Simulation summary

| Formula | Symmetry | System | Functional | Remark | Result |
|---|---|---|---|---|---|
| AgAl₅S₈ | F4̄3m | - | r²SCAN | signs depend on the cell's orientation | r41 (electronic contribution) -0.45 pm/V |
| MnInVF₆ | C2 | - | r2SCAN+U | - | √⟨u²⟩ per Cartesian component for Mn at 0 K 0.052 Å; √⟨u²⟩ per Cartesian component for In at 0 K 0.057 Å; √⟨u²⟩ per Cartesian component for V at 0 K 0.048 Å; √⟨u²⟩ per Cartesian component for F at 0 K 0.075 Å |
| MnFeB₂ | Pmn2₁ | - | r2SCAN with spin–orbit coupling | - | orbital moment of Mn for a-axis magnetisation 0.015 μB; orbital moment of Fe for a-axis magnetisation 0.034 μB; orbital moment μ_L of Mn for b-axis magnetisation 0.019 μB; orbital moment μ_L of Fe for b-axis magnetisation 0.040 μB |
| barium tungstate-II | - | Y substituting for Ba, crystallographic site 4e at (0.5, 0.56, 0.85), synthesis conditions most favoring the defect | r2SCAN with HSE06 band edges | further charges may be stable | defect formation energy E^f for a mid-gap Fermi level -0.20 eV |
| La₂FeAl | Cm | - | r2SCAN with spin–orbit coupling | - | orbital moment μ_L of Fe for b-axis magnetisation 0.039 μB; orbital moment μ_L of Al for b-axis magnetisation -0.006 μB; orbital moment μ_L of Fe for spins parallel to [0.43 0 1] 0.035 μB; orbital moment μ_L of Al for spins parallel to [0.43 0 1] -0.003 μB |
| lithium iridate (Li₂IrO₃) | C2/c | - | r²SCAN | - | average volume per atom 8.8 Å3/atom |
| Na2IrF6 | P42/mnm | - | r²SCAN | - | modulus of the Ir atomic spin moment with SO coupling 0.13 μB; total spin magnetization with SOC 0.26 μB per formula unit |
| ScIr₂PdB | P4/mmm | - | r²SCAN | - | V_zz at the Ir nucleus 18.4 ×10²¹ V/m²; Ir-site field-gradient asymmetry parameter 0.96 |
| CaIr(BO3)2 | R-3 | - | r²SCAN | - | √⟨u²⟩ per Cartesian component for Ca at 0 K 0.047 Å; √⟨u²⟩ per Cartesian component for Ir at 0 K 0.026 Å; √⟨u²⟩ per Cartesian component for B at 0 K 0.051 Å; √⟨u²⟩ per Cartesian component for O at 0 K 0.055 Å |
| tetragonal TeO₂(110) on top of trigonal ZrSe₂(0001) | - | - | r2SCAN+rVV10 | - | dipole potential step across the interface -0.03 eV |
| VCr₂Ga | P4₂/mmc | - | r²SCAN | - | D(E_F) 0.43 per eV per atom |
| Ba₆Hf₅S₁₆ | I4/mmm | n-type conduction | r2SCAN with spin–orbit coupling | The undoped crystal's own electrons and holes change the coefficient by 10 μV/K or more up to 10¹⁸ per cm³ at 900 K, and the second set's often at heavier doping and lower temperature too. Those values hang on the gap, and on giving electrons and holes the same relaxation time. r2SCAN usually makes a gap too narrow. HSE06 gives these bands a gap of 1.32 eV | highest power factor normalised by the relaxation time at 300 K 4.1 ×10¹⁰ W/(m K² s); highest power factor normalised by the relaxation time at 600 K 13 ×10¹⁰ W/(m K² s); highest power factor normalised by the relaxation time at 900 K 25 ×10¹⁰ W/(m K² s) |